DFT results

When the neutral titanium vacancy (11-fold site) in titanium cobalt selenide (Ti₆CoSe₂) (space group P31m) (27-atom cell) is calculated with HSE06, the near-Fermi-level density of states (DOS, window half-width ≈ 0.4 eV) is 0.564 states/eV per atom. We ran r²SCAN on SrYSe₂F (space group P4/nmm) (remark: doubtful: it includes the strain energy of another functional's geometry) and found that its E_form is -2.8 eV atom⁻¹. We ran sX-LDA on the (100) surface of strontium cerium oxide (Sr₂CeO₄) (space group Pbam) (12.1 Å film) and found that its calculated Eg (direct) is 3.393 eV. We ran MACE-MPA-0 (machine-learned potential) on Ag2Al2S3O (space group C2) and found that its mean atomic volume is 21 A^3/atom.